## orthorhombic titanium orthosilicate [Pnma]
r2SCAN results
calculated band-gap energy: 4.60 eV

## triclinic Ca10O26P6 [P1]
r2SCAN results
calculated band-gap energy: 3.58 eV

## NaCl-type yttrium monotelluride
r²SCAN+rVV10 results
calculated band-gap energy: 0.00 eV
measured: band gap = 0 eV (a metal, no gap)

## orthorhombic GaKOS [Cmcm]
HSE06 results
calculated band-gap energy: 3.86 eV

## trigonal SnTe8 [P3121]
HSE06 results
calculated band-gap energy: 0.00 eV

## tetragonal tribarium silicate [I4/mcm]
HSE06 results
calculated band-gap energy: 5.01 eV

## rhombohedral magnesium hafnate [R-3]
HSE06 results
calculated band-gap energy: 6.77 eV

## trigonal thallous tungstate [P-3m1]
HSE06 results
calculated band-gap energy: 4.19 eV